First-principles data

[rev-vdW-DF2] the reaction Mo(C6H6)2* → Mo(C6H6)* + C6H6* on Mo(321) precovered with 6.6 CO per nm², 1.67 nm² cell (remark: this method missed its lab check on clean surfaces' barriers; the saddle has no imaginary mode on a rigid slab; a lower path may have been missed): TS energy vs. gas-phase reactant = -3.03 eV